{"compound": "wurtzite LiBr", "method": "r²SCAN+rVV10, without spin-orbit coupling, averaged at 300 K, over all directions", "avg. m_h* [mₑ]": 1.95}